First-principles data

a-InGaZnO4 cooled at a rate of 3 × 10¹² K/s, O atom (bonded to 1 In, 2 Ga and 1 Zn; 2.18 Å from the defect) at an O vacancy (charge +2; the missing O was bonded to 1 In, 1 Ga and 2 Zn; nearest metals Zn at 1.8 Å, Zn at 1.8 Å, Ga at 2.7 Å, In at 3.0 Å and Zn at 3.0 Å)
functional: r²SCAN
remark: not checked against measurements; a learned potential made the glass; includes a lasting rearrangement of the glass; without the cell's charged background, about 0.2 eV higher per unit of positive charge; with the core hole its sign may differ
initial-state oxygen 1s core-electron binding energy minus its mean value in the film without defects: 1.08 eV
O 1s BE shift (initial state only, same atom, defective minus pristine): 0.96 eV